Calculated properties

crystal  space group  system  method  remark  result
YB6  Pm-3m  Te substituting for B, 1 in 24  r²SCAN  -  electronic DOS in a window of about ±0.4 eV centered on the Fermi energy 0.148 states/eV per atom
Ru2CoNiAl4  P4/mmm  -  r²SCAN  -  electronic DOS in a window of about ±0.4 eV centered on the Fermi energy 0.256 states/eV per atom
Sr4IrS6 (strontium iridium sulfide)  R-3c, #167  -  LAK  doubtful: the average over energy may be far from the value at the Fermi level itself, and can even change the other way  electronic DOS in a window of about ±0.4 eV centered on the Fermi energy 0.577 states/eV per atom
N1 P2 W3  P-62c, #190  -  r²SCAN  -  electronic DOS in a window of about ±0.4 eV centered on the Fermi energy 0.468 states/eV per atom
YV2Pd9  P4/mmm  neutral Y-on-V antisite, 24-atom cell  r²SCAN  -  electronic DOS in a window of about ±0.4 eV centered on the Fermi energy 0.581 states/eV per atom; highest spin magnetic moment among all atomic sites 1.491 Bohr magnetons
intermetallic MgLa7  Fm-3m, #225  neutral antisite magnesium on the lanthanum sublattice (next to 12 La), 32 atoms/cell  r²SCAN  -  electronic DOS in a window of about ±0.4 eV centered on the Fermi energy 1.264 states/eV per atom
intermetallic La2CuGa4Al3  C222, #21  gallium-site silicon (site 2 of 3), substituted fraction x = 1/12  r²SCAN  -  electronic DOS in a window of about ±0.4 eV centered on the Fermi energy 0.291 states/eV per atom
HfTa3C2  P63/mmc  neutral C vacancy, 48-atom cell  r²SCAN  -  electronic DOS in a window of about ±0.4 eV centered on the Fermi energy 0.577 states/eV per atom
C4 Ge2 Si5 Sn1  Pmm2, #25  neutral antisite germanium on the tin sublattice, 48 atoms/cell  GGA-PBEsol  -  electronic DOS in a window of about ±0.4 eV centered on the Fermi energy 0.162 states/eV per atom
intermetallic MgLaCuGa  F-43m, #216  -  r2SCAN+SOC  -  electronic DOS in a window of about ±0.4 eV centered on the Fermi energy 0.405 states/eV per atom
intermetallic ScMn2Al5  I4/mmm, #139  neutral scandium vacancy, 32 atoms/cell  HSE  -  electronic DOS in a window of about ±0.4 eV centered on the Fermi energy 0.328 states/eV per atom; spin polarization near the Fermi level -19.44 %; M_tot per cell 27.36 Bohr magnetons; highest spin magnetic moment among all atomic sites 3.738 Bohr magnetons
InMnTiS3 (indium manganese titanium sulfide)  Cmcm, #63  neutral indium vacancy, 36 atoms/cell  HSE  not the ground state  electronic DOS in a window of about ±0.4 eV centered on the Fermi energy 0.220 states/eV per atom; spin polarization near the Fermi level -45.13 %; M_tot per cell 23.27 Bohr magnetons; highest spin magnetic moment among all atomic sites 3.962 Bohr magnetons